DFT results

We ran r2SCAN+rVV10 on orthorhombic Sn(SCN)F [Pnma] and found that its atomic volume is 19.4 A^3/atom.
We ran r²SCAN on hexagonal TmNi2Al3 [P6/mmm] and found that its atomic volume is 15.3 A^3/atom.